Computed values

Within r²SCAN+rVV10, the reaction O-Hf(C5H5)(NMe2)2* + H → O-Hf(C5H5)(NMe2)(NMeCH2)* + H2 (hydrogen abstraction by a radical; following O-H* + HfCp(NMe2)3 → O-Hf(C5H5)(NMe2)2* + HNMe2; the grafted Hf is bonded to one O of the surface) on hydroxylated α-cristobalite SiO₂(101) with 4.9 single silanols per nm² (surface supercell of 1.63 nm²) is found to have a TS distance between the two H atoms that become bonded of 1.18 Å, a d(C–H) at the TS (bond cleaved) of 1.20 Å and a lower bound on ν‡ (imaginary mode, absolute value) of 535 cm⁻¹.

Within RPBE, a single Co adatom on one layer of pseudomorphic Ta on Mo(110) (remark: not checked against measurements; functionals disagree on its spin; the added element's arrangement is assumed) is found to have an adatom migration barrier for hopping in the most favourable direction of 0.509 eV.

A Zn atom (bonded to 4 O; 3.79 Å from the defect) at an O vacancy holding one H (charge +1; as H on metal; the missing O was bonded to 2 Ga and 1 Zn; nearest metals Ga at 1.8 Å, Zn at 1.8 Å, Ga at 2.9 Å, Zn at 3.8 Å and Ga at 3.9 Å) in amorphous InGaZnO4 was studied in DFT (r2SCAN) (remark: such values missed their lab check; a learned potential made the glass), where its ⁶⁷Zn C_Q equals -30.1 MHz and its quadrupolar asymmetry parameter η_Q equals 0.79.

Within r²SCAN on HSE06 geometries, the antimony–vacancy pair (Sb_Si–v_Si) in c-silicon (spin-1/2 center with charge 0, near-Cs symmetry) (remark: the ground state is unsure) is found to have a total spin-up minus spin-down population of the Sb atoms of 0.02 electrons and a total spin-up minus spin-down population of the Si atoms of 0.98 electrons.